Within DFT-PBEsol, Al10NbW (P312, No. 149) is found to have an E_form of -0.2 eV per atom.

HfSe2Te2Zr (P-3m1, No. 164) (-0.5% (0001) biaxial strain) was studied in DFT (LDA), where its density of states within about 0.2 eV of the Fermi energy equals 0.261 states/eV per atom.